Computed values

Task: estimate the DFT-HSE06 result for the Nb_{Hf}–V_{O} pair in monoclinic hafnium oxide (P21/c) (remark: shallow levels aren't counted).
Answer: highest stable charge 3 e and lowest stable charge -3 e

Task: estimate the r2SCAN+rVV10 result for the neutral V_{Se} defect in orthorhombic SnCdAg2Se2S2 (Fmm2) (Se-rich).
Answer: unrelaxed formation energy 2.60 eV and change of net moment 0.0 μB

Q: What does DFT-r2SCAN give for the (10-11) surface of LiMg4Os2H13 (P63/mmc) (ending in MgH over MgH3)?
A: The surface energy is 0.93 J/m².

Q: What does DFT-HSE06 give for the F_{O} defect in orthorhombic gallium vanadate (GaVO4) (Cmcm) (at (0, 0.24, 0.03), Wyckoff 8f)?
A: The transition level above valence band (+1/0) is 2.58 eV and the transition level below conduction band (+1/0) is 2.18 eV.